First-principles data

We ran r2SCAN+rVV10 on In2Ba5As6 (No. 55) and found that its electron effective mass is 0.36 m_0.